Calculated properties

formula  space group  case  expt.  functional  result
ordered Al0.5Ga1.5NP  P3m1, No. 156  -  -  DFT-PBEsol  shear modulus (Hill average) 55.72 GPa; Young's modulus (Hill average) 143.3 GPa; elastic constant C11 180.8 GPa; elastic constant C12 69.29 GPa; elastic constant C13 65.22 GPa; elastic constant C33 248.7 GPa
SnCuGe  F-43m, No. 216  -  -  PET-OMat-S (machine-learned potential)  bulk modulus 75 GPa
AgHg2GaSe4  I-42m  -  -  DFT-HSE06  volume 27.3 Å³ per atom
BeCd2ZnS4  R3m  -  -  DFT-PBEsol  computed smallest direct gap 1.491 eV
SrMgCuZn  R3m, No. 160  -  -  MACE-MPA-0 (machine-learned potential)  bulk modulus 31 GPa
Cu2In  C2/c  -  Cu2In (η, P63/mmc): formation enthalpy = -24 kJ/mol  WC  formation energy 0.08 eV per atom
Ga6N3PAs2  P31m, No. 157  -  -  SG4  computed band gap 0.00 eV
ordered Zn0.5Hg0.5S  Pmn21, No. 31  +1.5% biaxial (001) strain at constant perpendicular cell length  -  M06-2X  computed smallest direct gap 3.837 eV
Pt2Cu2Al  I4/mmm, No. 139  -  -  PET-OMat-S (machine-learned potential)  shear modulus (Hill average) 61.16 GPa; Young's modulus (Hill average) 164.1 GPa; elastic constant C11 283.0 GPa; elastic constant C12 100.6 GPa; elastic constant C13 155.9 GPa; elastic constant C33 180.1 GPa
RhAsTe  P213  -  -  r2SCAN+D3(BJ)-ATM  volume 19.7 Å³ per atom
TlTaF6  R-3m, No. 166  -  -  evGW@r2SCAN  computed band gap 10.12 eV
ScRhCuSi  F-43m, No. 216  -  -  optB88-vdW  formation energy -0.55 eV per atom